Calculated properties

[HSE06] neighbouring Re_Mo + O_Se defect pair in a free-standing 2H-MoSe2 monolayer (remark: a hybrid suits the metal reservoir poorly; not checked against measurements): formation energy when neutral (from hcp Re, O2 gas, bcc Mo and solid Se) = 0.68 eV
[optB88-vdW//rev-vdW-DF2] the reaction Al(CH3)(Cp)* → Al(CH3)* + (Cp)* on Al/Ru-terminated RuAl(110) (remark: the same calculation in rev-vdW-DF2 missed its lab check; an adsorbate's ring lies on the surface, and has nearly left its metal): transition-state energy relative to the adsorbed reactant = 0.10 eV
[LAK on r²SCAN geometries] AlAs (F-43m) at a substitutional C doping level of 6.8×10²⁰ cm⁻³ (As-site dopant fraction x = 3.12%), periodic charge-neutral doping, pristine r2SCAN lattice constants, SOC not included (remark: not checked against measurements): ΔE of the lowest split CBM level (doped minus undoped) = 0.013 eV, spectral weight of the lowest level of the split conduction band edge = 66 %, ΔEC on doping, 2nd-lowest sublevel of the split edge = 0.100 eV, spectral weight of the second-lowest CBM-derived level = 31 %
[r²SCAN-D4/SMD//B3LYP-D4] H3O⁺-promoted acid hydrolysis of the Si-Cl bond of the halogen-etched Si model cluster Si(SiH3)3-Cl in water, associative pathway, 4 additional explicit waters, etchant concentration 1 mol/L (remark: this method missed its lab check; probably too high, as the hydronium must stay beside the bond): ΔG‡ at 25 °C (maximum rise in G from the reactants or any prior minimum) = 49.4 kJ mol⁻¹, log10 of the pseudo-first-order Eyring rate constant per bond in s⁻¹ at 25 °C and 1 mol/L etchant = 4.1
[rev-vdW-DF2] hydroxylated (0001) surface of hexagonal La2O3 with 10.0 OH groups per square nanometer, band of the O-H stretch of weakly hydrogen-bonded OH bonded to three La (the lower in wavenumber of 2 such; one mode per cell) at the reacting site before the step O-HfCl3* + H2O → O-HfCl2(OH)* + HCl (earlier: HfCl4 binds at O-H and loses Cl as HCl), in-plane cell area of 1.2 nm² (remark: one of several forms of this termination): avg. bond length (stretching bonds) = 0.980 Å
[G0W0@ωB97X-D3(BJ)//ωB97X-D3(BJ)] gaseous GaMe2(OCH2CF3), name: dimethyl(2,2,2-trifluoroethoxo)gallium (remark: not checked against measurements): binding energy of occupied level 14 counted down from the HOMO, degenerate levels counted once = 18.7 eV, binding energy of occupied level 15 counted down from the HOMO, degenerate levels counted once = 20.1 eV, binding energy of occupied level 16 counted down from the HOMO, degenerate levels counted once = 22.0 eV, binding energy of occupied level 17 counted down from the HOMO, degenerate levels counted once = 22.2 eV, binding energy of occupied level 18 counted down from the HOMO, degenerate levels counted once = 22.4 eV, binding energy of occupied level 19 counted down from the HOMO, degenerate levels counted once = 24.4 eV
[binary-encounter-Bethe (BEB) theory on G0W0 levels//ωB97X-D3(BJ)] gaseous GaCpMe, name: (cyclopentadienyl)(methyl)gallium (remark: not checked against measurements): k_ion (Maxwellian electrons, kBT = 2 eV) = 1.2e-15 m³/s, k_ion (Maxwellian electrons, kBT = 3 eV) = 6.7e-15 m³/s, k_ion (Maxwellian electrons, kBT = 5 eV) = 3.4e-14 m³/s, k_ion (Maxwellian electrons, kBT = 10 eV) = 1.5e-13 m³/s
[BEEF-vdW on rev-vdW-DF2 geometries] Ru(0001) (clean surface), ordered monolayer of the carboxylic acid C12H25NO2 (R-COOH → RCOO* + ½ H2, R = 11-aminoundecyl), Γ = 5.29 molecules nm⁻², 1/cell (remark: this kind of calculation missed its lab check; such changes were mostly too negative): work function difference (coated minus uncoated) = -2.01 eV
[rev-vdW-DF2] the reaction Rh(hfac)(CO)2* → Rh(CO)2* + hfac* on Rh(111) precovered with 11.4 Al per nm², 1.57 nm² cell, hfac: hexafluoroacetylacetonate (remark: this method missed its lab check on clean surfaces' barriers; the layer has a lower arrangement that the search missed; the surface itself rearranges; the search may have missed a lower arrangement of the layer; it binds differently on the clean surface): transition-state energy relative to that on the clean surface, both referenced to the gas phase = -2.32 eV
[HSE06] alpha-quartz SiO2 (P3221), vacancy of Si next to interstitial H, net spin 1 μB at charge -2 and 0 μB at charge -3, in a metastable form at charge -3 (remark: one charge is never the lowest (negative U); an unsure charge correction): total mass-weighted distortion ΔQ (-2/-3) = 12.87 amu^½ Å, largest atom displacement on changing charge state, -2/-3 = 1.24 Å
[r2SCAN] W-for-Al substitution at the Σ5 (310)[001] STGB of θ-CuAl2, on the most open Al site of the GB, 1 solute/0.91 nm² (remark: not checked against measurements): bulk-to-segregation-site energy difference for the solute, substitutional in bulk CuAl2 as reference (negative = exothermic segregation) = -0.21 eV
[r2SCAN] Ti2CN (I41/amd), Sb migration by the vacancy mechanism, an ordered alloy, on Ti's site, paired with a vacancy of Ti: Bader charge on Sb in the most stable configuration = 2.13 e, μ(Sb) in the lowest-energy state = 0 Bohr magnetons, ΔV_rel (ground state) = 4.6 Å³, closest Sb-C contact in the lowest-energy structure = 2.10 Å, closest Sb-N contact in the lowest-energy structure = 2.17 Å
[PBEsol on HSE06 geometries] monoclinic hafnium oxide (P2_1/c, monoclinic), complex formed by a Ba atom occupying a Hf lattice site and an O vacancy defect (BaHf–VO), charge -3, spin 1/2, on the O site with 3 Hf at a mean 2.08 Å, about C1 symmetry, nucleus: Hf with 7 O at 2.05 to 2.24 Å, 3.49 Å from the atom with the most spin: net unpaired spin inside the atomic Voronoi polyhedron = 0.005 electrons
[r2SCAN] (110) surface of aluminum, initially bare, with 17.8 fluorine atoms added per square nanometer, recoil ejection of F from the surface, F knocked outward at 0° to the surface normal, no atom higher, 2 F-Al bonds to the substrate, 0.90 nm² supercell at 0 K: mean d_F-Al to the surface prior to the kick = 1.82 Å, Bader charge on the kicked F atom before the kick = -0.85 e, avg. Bader charge (bonded Al neighbors, pre-kick) = 2.56 e
[PBEsol ΔSCF on r²SCAN+rVV10 geometries] OH-covered β-Ga2O3(010) (terminal hydroxyl density 5.8 nm⁻², bridging hydroxyl density 5.8 nm⁻²), C atom (in C4H13N2OSn; bonded to 3 H and N; one of 4 alike) of the adsorbed product of the step O-Sn(NMe2)3* + H2O → O-Sn(NMe2)2(OH)* + HNMe2 (earlier: Sn(NMe2)4 binds at O-H and loses NMe2 as HNMe2), coverage 0.73 × 10¹⁴ cm⁻² (remark: not checked against measurements; the product may have lower forms): XPS chemical shift of C 1s relative to carbon bonded to 3 H and N in gaseous tetrakis(dimethylamino)tin = -0.17 eV
[HISS] F at an O vacancy near the interface of Al-doped HfO2/SiO2 on Si(001), 0.5 Å into the amorphous SiO2 from interface 2, the first interface of SiO2 with HfO2 (remark: one site in one model; the passivant doesn't stay bonded at the defect; includes a wider rearrangement of the stack; the same calculation in HSE06 missed its lab check): trap energy ET − EV for the +1/-1 transition, referenced to the Si valence band = 0.67 eV